Calculated properties

Task: estimate the LDA result for RhIrMoAl (space group Pmmm).
Answer: density of states within about 0.2 eV of the Fermi level 0.999 states/eV per atom and mean Fermi velocity 3.283 10⁵ m/s

Q: What does HSE06 give for AgNiTi₄ (space group P4/mmm) (+2% biaxial strain parallel to (110))?
A: The density of states within about 0.2 eV of the Fermi level is 0.540 states/eV per atom, the energy relative to the unstrained cell is 6.555 meV/atom and the mean in-plane stress, positive in tension is 3.252 GPa.

Q: What does LDA give for Co6PtPd (space group P4/mmm) (+3.6% uniaxial strain along [110], other dimensions held)?
A: The density of states within about 0.2 eV of the Fermi level is 1.188 states/eV per atom, the spin polarisation near the Fermi level is -73.53 % and the largest spin moment on one atom is 1.840 μB.

Q: What does LDA give for HfV2C2 (space group R-3m)?
A: The density of states within about 0.2 eV of the Fermi level is 0.441 states/eV per atom.

Task: estimate the r2SCAN result for In₅SbAs₄ (space group I4/mmm).
Answer: density of states within about 0.2 eV of the Fermi level 0.511 states/eV per atom

Task: estimate the mBEEF result for PtCoGeSi (space group Pmc2₁) (+1.8% shear, axes [001] and [100]).
Answer: density of states within about 0.2 eV of the Fermi level 0.194 states/eV per atom

Q: What does HSEsol give for Al₃NiPt₂Hf₃ (space group P-62m) (under uniaxial strain of +0.8% in the [0001] direction)?
A: The density of states within about 0.2 eV of the Fermi level is 0.202 states/eV per atom.

Q: What does r²SCAN+SOC give for NiCrHf₂ (space group P4/mmm) (keeping the Hf₂CrPt lattice)?
A: The density of states within about 0.2 eV of the Fermi level is 1.000 states/eV per atom, the largest spin moment on one atom is 2.222 μB and the largest orbital moment on one atom, in size is 0.092 μB.

Q: What does MS1 give for SnNb₇ (space group I4/mmm)?
A: The density of states within about 0.2 eV of the Fermi level is 1.144 states/eV per atom.

Task: estimate the r²SCAN+rVV10 result for Zn₅NiTi₂ (space group I4/mmm) ((110) biaxial strain, ε_∥ = +1%, ε_⊥ = 0).
Answer: density of states within about 0.2 eV of the Fermi level 0.658 states/eV per atom, energy relative to the unstrained cell 2.285 meV/atom and mean in-plane stress, positive in tension 2.619 GPa

Q: What does HSE06+D3(BJ) give for ReVS₄ (space group Cm) (under 4 GPa) (remark: doubtful: differences from other cells or methods may come from unequal k-meshes, smearings or other settings)?
A: The density of states within about 0.2 eV of the Fermi level is 0.287 states/eV per atom.

Task: estimate the r2SCAN result for PtNiAl2 (space group Fm-3m).
Answer: density of states within about 0.2 eV of the Fermi level 0.372 states/eV per atom, mean Fermi velocity 8.250 10⁵ m/s, shear modulus (Hill average) 52.68 GPa, Young's modulus (Hill average) 144.9 GPa, elastic constant C11 216.4 GPa and elastic constant C12 182.6 GPa

Q: What does r²SCAN+SOC give for PbPd₇ (space group Fm-3m) (under 4 GPa)?
A: The density of states within about 0.2 eV of the Fermi level is 1.109 states/eV per atom.

Q: What does r2SCAN give for Sn₂InPd₄Sb (space group Pmm2) (keeping the Ni₄InSn₂Sb lattice)?
A: The density of states within about 0.2 eV of the Fermi level is 0.333 states/eV per atom, the shear modulus (Hill average) is 39.09 GPa, the Young's modulus (Hill average) is 111.2 GPa, the Poisson's ratio (Hill average) is 0.422, the longitudinal speed of sound in a polycrystal is 5.031 km/s and the transverse speed of sound in a polycrystal is 1.843 km/s.

Q: What does PBEsol give for Fe5Cd (space group Cmmm) (on the lattice of Fe5Zn)?
A: The density of states within about 0.2 eV of the Fermi level is 0.841 states/eV per atom, the spin polarisation near the Fermi level is -10.77 % and the largest spin moment on one atom is 2.282 μB.

Q: What does PBEsol give for Ba2PdAg3Ga4 (space group P-4m2)?
A: The density of states within about 0.2 eV of the Fermi level is 0.569 states/eV per atom, the shear modulus (Hill average) is 17.38 GPa, the Young's modulus (Hill average) is 47.70 GPa, the elastic constant C11 is 103.5 GPa, the elastic constant C12 is 29.88 GPa and the elastic constant C13 is 53.05 GPa.